Computed values

Crystal  Symmetry  System  Functional  Remark  Result  measured
NbYAsO  P4/nmm  -  SevenNet-0 (machine-learned potential)  -  shear modulus (Hill average) 25.51 GPa; Young's modulus (Hill average) 64.08 GPa; elastic constant C11 107.8 GPa; elastic constant C12 45.81 GPa; elastic constant C13 18.68 GPa; elastic constant C33 51.20 GPa  -
Hg2SSe  P3m1  neutral Hg vacancy (next to 1 S and 3 Se), 36-atom cell, from the pure elements  DFT-PBEsol  -  defect formation energy 1.92 eV  -
CrV7(100) slab  I4/mmm  10.4 Å thin film  DFT-PBEsol  -  work function 4.87 eV  -
TiSiC2  P-4m2  P dopant on a C site, doped with 6.25% phosphorus  DFT-r2SCAN  -  lattice constant a 3.213 Å; lattice constant c 4.700 Å; mean distance from the doped site to its 4 nearest neighbours 2.289 Å; change in volume per atom 3.360 %  -
Mn3Ge(10-11) slab  P63/mmc  9.0 Å thin film  DFT-PBEsol  doubtful  mean distance to the nearest neighbour 2.417 Å; distance between the film's outermost nuclei 8.172 Å; shortest distance between two atoms 2.347 Å  -
Y4Zn3Sn  R-3m  (10-10) surface, 5.8 Å film  DFT-r2SCAN  -  work function 3.38 eV  -
Ni3La2Si2(001) slab  C2/m  11.9 Å thin film  DFT-r2SCAN  -  surface energy 1.42 J/m2  -
ULiO3  R3c  Pb dopant on a Li site, substituted fraction x = 1/8  DFT-PBEsol  -  net spin moment of the cell 9 μB; largest spin moment on one atom 0.958 μB  -
Ir2Co  I4/mmm  (101) surface, 10.3 Å film  DFT-HSE06  -  density of states within about 0.2 eV of the Fermi level 0.633 states/eV per atom; spin polarisation near the Fermi level 1.83 %; largest spin moment on one atom 2.326 μB  -
YScAl4  F-43m  Mg substituting for Sc, 1 in 8  DFT-r2SCAN  -  density of states within about 0.4 eV of the Fermi level 0.499 states/eV per atom  -
CaIr2Ge2  I4/mmm  Ru substituting for Ir, 1 in 10  DFT-PBEsol  -  density of states within about 0.4 eV of the Fermi level 0.323 states/eV per atom  -
Sc7Y  Fm-3m  -  HISS  -  density of states within about 0.4 eV of the Fermi level 1.352 states/eV per atom  -
Pt3RhSr2Si4  P-4m2  La dopant on a Sr site, substituted fraction x = 1/8  MACE-MPA-0 (machine-learned potential)  -  substitution energy -1.04 eV  -
SnCdSCl2  Cmcm  -  r²SCAN0  -  computed widest gap near the Fermi level 4.459 eV; computed gap between filled and empty levels 4.459 eV  SnCdSCl2 (orthorhombic): band gap = 2.87 eV
Al3Pt2Rh  P4/mmm  -  PBEsol+DMFT  -  largest lasting moment of a d shell in the paramagnet 0.054 μB; largest instantaneous moment of a d shell 1.112 μB; mass enhancement of the quasiparticles 1.020  -
Ga3Au4Sb3  P3m1  Zn dopant on an Au site (site 3 of 4), substituted fraction x = 1/12  DFT-r2SCAN  -  substitution energy 0.59 eV  -